Simulation summary

Task: estimate the r2SCAN meta-GGA result for arsenopyrite-type RhP2.
Answer: avg. Bader charge (Rh) 0.01 e and avg. Bader charge (P) 0.00 e

Q: What does r2SCAN meta-GGA give for Mg6Ga10Al [P-31m]?
A: The avg. Bader charge (Mg) is 1.54 e, the avg. Bader charge (Ga) is -0.94 e and the avg. Bader charge (Al) is 0.20 e.

Q: What does r²SCAN+rVV10 give for monoclinic SrPb3I2Br6 [C2/m, no. 12]?
A: The avg. Bader charge (Sr) is 1.59 e, the avg. Bader charge (Pb) is 1.15 e, the avg. Bader charge (I) is -0.50 e and the avg. Bader charge (Br) is -0.67 e.

Task: estimate the r²SCAN+rVV10 result for monoclinic cadmium zinc chloride Cd2ZnCl6 [C2/c, no. 15].
Answer: avg. Bader charge (Cd) 1.21 e, avg. Bader charge (Zn) 1.20 e and avg. Bader charge (Cl) -0.60 e

Task: estimate the r2SCAN meta-GGA result for monoclinic rhodium niobium oxide RhNbO4 [C2/m, no. 12].
Answer: avg. Bader charge (Rh) 1.48 e, avg. Bader charge (Nb) 2.80 e and avg. Bader charge (O) -1.07 e

Q: What does r²SCAN+U give for monoclinic potassium plutonium oxide KPuO4 [C2/c, no. 15]?
A: The avg. Bader charge (K) is 0.89 e, the avg. Bader charge (Pu) is 2.79 e and the avg. Bader charge (O) is -0.92 e.

Task: estimate the r2SCAN meta-GGA result for monoclinic ruthenium iridium silicide RuIrSi2 [Cm, no. 8].
Answer: avg. Bader charge (Ru) -0.68 e, avg. Bader charge (Ir) -1.33 e and avg. Bader charge (Si) 1.00 e

Q: What does r2SCAN meta-GGA give for V-phase Nb4Ni4Si7?
A: The avg. Bader charge (Nb) is 0.98 e, the avg. Bader charge (Ni) is -0.62 e and the avg. Bader charge (Si) is -0.20 e.